- HI(ads) → H(ads) + I(ads) on Mo(110) at 10.7 nm⁻² F precoverage, supercell area of 1.12 nm²: optB88-vdW//rev-vdW-DF2 (remark: the same calculation in rev-vdW-DF2 missed its lab check on clean surfaces' barriers; the layer has a lower arrangement that the search missed; the layer rearranges into a higher form than its reference, and a lower one may exist; any barrier to entering the layer is left out; the saddle is mainly another motion than the bond's breaking; the top lies below the separated reactants or products) ETS − E(gas-phase reactant) -0.64 eV
- the reaction chd* → cyclo[CH2CHCHCHCHCH]* + H* on Rh(111) precovered with 6.0 Cl per nm², 1.01 nm² cell, chd: 1,3-cyclohexadiene: RPBE//rev-vdW-DF2 (remark: the layer rearranges into a higher form than its reference, and a lower one may exist; any barrier to entering the layer is left out) ETS − E(gas-phase reactant) 1.31 eV
- the reaction Ru(CH3)Cp(CO)2* → Ru(cyclo[CCHCHCHCH])(CH3)(CO)2* + H* on Ru(0001) precovered with 7.5 NH per nm², 1.59 nm² cell: RPBE//rev-vdW-DF2 (remark: the layer has a lower arrangement that the search missed) ETS − E(gas-phase reactant) 1.30 eV, transition-state destabilisation relative to the clean surface, both energies referenced to the gas (positive = less stable) 1.34 eV